{"compound": "monoclinic I1 K1 O3", "space_group": "P2_1/m", "method": "GGA-PBEsol", "average nearest-neighbor distance at the 3-coordinate I site [Å]": 1.826}
{"compound": "monoclinic C6H18I2N2Pd", "space_group": "C2/m", "method": "r2SCAN+rVV10", "remark": "doubtful", "average nearest-neighbor distance at the 3-coordinate I site [Å]": 2.725}